Calculated properties

compound  symmetry  theory  result
orthorhombic ZrCoAl  Cmcm  DFT (PBE)  spin polarisation of the current, negative for the minority spin 0.0 %
rhombohedral Ca2Ga2Te  R-3m  r2SCAN meta-GGA  spin polarisation of the current, negative for the minority spin 0.0 %; lowest plasma frequency of any direction 1.51 eV; highest plasma frequency of any direction 2.74 eV; resistivity times mean free path 47.3 10⁻¹⁶ Ω m²; resistivity times mean free path, along the best axis 38.2 10⁻¹⁶ Ω m²; resistivity times mean free path, along the worst axis 89.9 10⁻¹⁶ Ω m²
tetragonal ZrCu2Si2  I4/mmm  r2SCAN meta-GGA  spin polarisation of the current, negative for the minority spin 0.0 %
hexagonal K2BaAu3Sb3  P6_3/mcm  r²SCAN+rVV10  spin polarisation of the current, negative for the minority spin 0.0 %; root-mean-square Fermi velocity 5.85 10⁵ m/s; lowest plasma frequency of any direction 0.57 eV; resistivity times mean free path 25.4 10⁻¹⁶ Ω m²; resistivity times mean free path, along the best axis 17.4 10⁻¹⁶ Ω m²; resistivity times mean free path, along the worst axis 304.7 10⁻¹⁶ Ω m²
orthorhombic Pt3Pb2Se2  Cmcm  r²SCAN+rVV10  spin polarisation of the current, negative for the minority spin 0.0 %; root-mean-square Fermi velocity 4.87 10⁵ m/s; lowest plasma frequency of any direction 1.96 eV; resistivity times mean free path 46.7 10⁻¹⁶ Ω m²; resistivity times mean free path, along the best axis 31.6 10⁻¹⁶ Ω m²; resistivity times mean free path, along the worst axis 63.8 10⁻¹⁶ Ω m²
orthorhombic IrBe3  Immm  r2SCAN meta-GGA  spin polarisation of the current, negative for the minority spin 0.0 %
orthorhombic NaW3O9  Cmmm  r²SCAN+rVV10  spin polarisation of the current, negative for the minority spin 0.0 %; root-mean-square Fermi velocity 7.68 10⁵ m/s; lowest plasma frequency of any direction 3.98 eV; resistivity times mean free path 23.2 10⁻¹⁶ Ω m²; resistivity times mean free path, along the best axis 22.6 10⁻¹⁶ Ω m²; resistivity times mean free path, along the worst axis 23.8 10⁻¹⁶ Ω m²
Ru2VGa  Cmcm  DFT (PBE)  spin polarisation of the current, negative for the minority spin 0.0 %
CsZr3Bi3Te  R-3m  r2SCAN meta-GGA  spin polarisation of the current, negative for the minority spin 0.0 %; lowest plasma frequency of any direction 0.23 eV; highest plasma frequency of any direction 2.30 eV; resistivity times mean free path 51.4 10⁻¹⁶ Ω m²; resistivity times mean free path, along the best axis 34.6 10⁻¹⁶ Ω m²; root-mean-square Fermi velocity 3.24 10⁵ m/s
Y5C2I8  C2/m  r²SCAN+rVV10  spin polarisation of the current, negative for the minority spin 0.0 %; root-mean-square Fermi velocity 3.29 10⁵ m/s; lowest plasma frequency of any direction 0.14 eV; resistivity times mean free path 91.4 10⁻¹⁶ Ω m²; resistivity times mean free path, along the best axis 32.0 10⁻¹⁶ Ω m²; highest plasma frequency 2.46 eV
D023 HfAl3  I4/mmm  r²SCAN+rVV10  spin polarisation of the current, negative for the minority spin 0.0 %; root-mean-square Fermi velocity 7.32 10⁵ m/s; lowest plasma frequency of any direction 3.68 eV; resistivity times mean free path 17.8 10⁻¹⁶ Ω m²; resistivity times mean free path, along the best axis 14.9 10⁻¹⁶ Ω m²; resistivity times mean free path, along the worst axis 28.8 10⁻¹⁶ Ω m²
HfRuSi  P-62m  r²SCAN+rVV10  spin polarisation of the current, negative for the minority spin 0.0 %; root-mean-square Fermi velocity 5.21 10⁵ m/s; lowest plasma frequency of any direction 2.11 eV; resistivity times mean free path 15.4 10⁻¹⁶ Ω m²; resistivity times mean free path, along the best axis 6.7 10⁻¹⁶ Ω m²; resistivity times mean free path, along the worst axis 44.9 10⁻¹⁶ Ω m²
hexagonal Na2Ni3As3  P-6m2  r²SCAN+rVV10  spin polarisation of the current, negative for the minority spin 0.0 %; root-mean-square Fermi velocity 3.71 10⁵ m/s; lowest plasma frequency of any direction 1.55 eV; resistivity times mean free path 18.6 10⁻¹⁶ Ω m²; resistivity times mean free path, along the best axis 7.9 10⁻¹⁶ Ω m²; resistivity times mean free path, along the worst axis 57.2 10⁻¹⁶ Ω m²
trigonal BiPd2Te3  P3m1  r²SCAN+rVV10  spin polarisation of the current, negative for the minority spin 0.0 %; root-mean-square Fermi velocity 7.64 10⁵ m/s; lowest plasma frequency of any direction 4.09 eV; resistivity times mean free path 17.5 10⁻¹⁶ Ω m²; resistivity times mean free path, along the best axis 15.7 10⁻¹⁶ Ω m²; resistivity times mean free path, along the worst axis 22.7 10⁻¹⁶ Ω m²
tetragonal Zr5InSb2  I4/mcm  r²SCAN+rVV10  spin polarisation of the current, negative for the minority spin 0.0 %; root-mean-square Fermi velocity 3.19 10⁵ m/s; lowest plasma frequency of any direction 1.70 eV; resistivity times mean free path 25.5 10⁻¹⁶ Ω m²; resistivity times mean free path, along the best axis 13.0 10⁻¹⁶ Ω m²; resistivity times mean free path, along the worst axis 49.4 10⁻¹⁶ Ω m²
monoclinic Ca4Ni3C5  C2/m  r²SCAN+rVV10  spin polarisation of the current, negative for the minority spin 0.0 %; root-mean-square Fermi velocity 2.73 10⁵ m/s; lowest plasma frequency of any direction 0.98 eV; resistivity times mean free path 54.6 10⁻¹⁶ Ω m²; resistivity times mean free path, along the best axis 37.3 10⁻¹⁶ Ω m²; resistivity times mean free path, along the worst axis 154.5 10⁻¹⁶ Ω m²
tetragonal BaIr2B2  I4/mmm  r2SCAN meta-GGA  spin polarisation of the current, negative for the minority spin 0.0 %; lowest plasma frequency of any direction 2.60 eV; highest plasma frequency of any direction 3.51 eV; resistivity times mean free path 27.5 10⁻¹⁶ Ω m²; resistivity times mean free path, along the best axis 23.4 10⁻¹⁶ Ω m²; resistivity times mean free path, along the worst axis 41.9 10⁻¹⁶ Ω m²
monoclinic Y8C3I10  C2/m  r²SCAN+rVV10  spin polarisation of the current, negative for the minority spin 0.0 %; root-mean-square Fermi velocity 3.37 10⁵ m/s; lowest plasma frequency of any direction 0.34 eV; resistivity times mean free path 75.5 10⁻¹⁶ Ω m²; resistivity times mean free path, along the best axis 26.5 10⁻¹⁶ Ω m²; highest plasma frequency 2.57 eV
orthorhombic Y2AlSi2  Immm  r2SCAN meta-GGA  spin polarisation of the current, negative for the minority spin 0.0 %
orthorhombic NaPdH4  Cmmm  r²SCAN+rVV10  spin polarisation of the current, negative for the minority spin 0.0 %; Fermi velocity 6.88 10⁵ m/s; lowest plasma frequency of any direction 2.57 eV; resistivity times mean free path 39.6 10⁻¹⁶ Ω m²; resistivity times mean free path, along the best axis 28.7 10⁻¹⁶ Ω m²; resistivity times mean free path, along the worst axis 49.2 10⁻¹⁶ Ω m²
cubic AgO  F-43m  r2SCAN meta-GGA  spin polarisation of the current, negative for the minority spin -85 %; lowest plasma frequency of any direction 4.15 eV; highest plasma frequency of any direction 4.15 eV; resistivity times mean free path 10.5 10⁻¹⁶ Ω m²; resistivity times mean free path, along the best axis 10.5 10⁻¹⁶ Ω m²; resistivity times mean free path, along the worst axis 10.5 10⁻¹⁶ Ω m²
hexagonal YZnGe  P6_3/mmc  r2SCAN meta-GGA  spin polarisation of the current, negative for the minority spin 0.0 %; lowest plasma frequency of any direction 1.79 eV; highest plasma frequency of any direction 2.94 eV; resistivity times mean free path 41.3 10⁻¹⁶ Ω m²; resistivity times mean free path, along the best axis 33.2 10⁻¹⁶ Ω m²; resistivity times mean free path, along the worst axis 80.9 10⁻¹⁶ Ω m²
C15 TiCr2  -  r2SCAN meta-GGA  spin polarisation of the current, negative for the minority spin 0.0 %; lowest plasma frequency of any direction 4.27 eV; highest plasma frequency of any direction 4.27 eV; resistivity times mean free path 13.0 10⁻¹⁶ Ω m²; resistivity times mean free path, along the best axis 13.0 10⁻¹⁶ Ω m²; resistivity times mean free path, along the worst axis 13.0 10⁻¹⁶ Ω m²
cubic SrLaNb2O6  Fm-3m  r2SCAN meta-GGA  spin polarisation of the current, negative for the minority spin 0.0 %; lowest plasma frequency of any direction 4.03 eV; highest plasma frequency of any direction 4.03 eV; resistivity times mean free path 17.7 10⁻¹⁶ Ω m²; resistivity times mean free path, along the best axis 17.7 10⁻¹⁶ Ω m²; resistivity times mean free path, along the worst axis 17.7 10⁻¹⁶ Ω m²
monoclinic TaPt6Sb  P2_1/m  r2SCAN meta-GGA  spin polarisation of the current, negative for the minority spin 0.0 %; lowest plasma frequency of any direction 1.82 eV; highest plasma frequency of any direction 3.82 eV; resistivity times mean free path 22.7 10⁻¹⁶ Ω m²; resistivity times mean free path, along the best axis 12.7 10⁻¹⁶ Ω m²; resistivity times mean free path, along the worst axis 46.0 10⁻¹⁶ Ω m²
orthorhombic TiGa2  Cmmm  r2SCAN meta-GGA  spin polarisation of the current, negative for the minority spin 0.0 %
tetragonal Ti2NbW3O7  P4mm  r2SCAN meta-GGA  spin polarisation of the current, negative for the minority spin 12 %; lowest plasma frequency of any direction 1.62 eV; highest plasma frequency of any direction 4.28 eV; resistivity times mean free path 14.1 10⁻¹⁶ Ω m²; resistivity times mean free path, along the best axis 10.3 10⁻¹⁶ Ω m²; resistivity times mean free path, along the worst axis 54.6 10⁻¹⁶ Ω m²
orthorhombic KNa2NiSn3  Cmcm  r²SCAN+rVV10  spin polarisation of the current, negative for the minority spin 0.0 %; root-mean-square Fermi velocity 4.95 10⁵ m/s; lowest plasma frequency of any direction 0.62 eV; resistivity times mean free path 45.2 10⁻¹⁶ Ω m²; resistivity times mean free path, along the best axis 16.0 10⁻¹⁶ Ω m²; resistivity times mean free path, along the worst axis 652.9 10⁻¹⁶ Ω m²
hexagonal CaZnSi  P6_3/mmc  r2SCAN meta-GGA  spin polarisation of the current, negative for the minority spin 0.0 %
Hf3Ta3CoTe2  P-62m  r²SCAN+rVV10  spin polarisation of the current, negative for the minority spin 0.0 %; root-mean-square Fermi velocity 2.60 10⁵ m/s; lowest plasma frequency of any direction 2.19 eV; resistivity times mean free path 19.1 10⁻¹⁶ Ω m²; resistivity times mean free path, along the best axis 12.2 10⁻¹⁶ Ω m²; resistivity times mean free path, along the worst axis 26.6 10⁻¹⁶ Ω m²
orthorhombic Y3Ge5  -  r2SCAN meta-GGA  spin polarisation of the current, negative for the minority spin 0.0 %; lowest plasma frequency of any direction 1.74 eV; highest plasma frequency of any direction 3.54 eV; resistivity times mean free path 31.8 10⁻¹⁶ Ω m²; resistivity times mean free path, along the best axis 19.6 10⁻¹⁶ Ω m²; resistivity times mean free path, along the worst axis 60.2 10⁻¹⁶ Ω m²
LiIrGa2  Fm-3m  r2SCAN meta-GGA  spin polarisation of the current, negative for the minority spin 0.0 %; lowest plasma frequency of any direction 7.59 eV; highest plasma frequency of any direction 7.59 eV; resistivity times mean free path 8.2 10⁻¹⁶ Ω m²; resistivity times mean free path, along the best axis 8.2 10⁻¹⁶ Ω m²; resistivity times mean free path, along the worst axis 8.2 10⁻¹⁶ Ω m²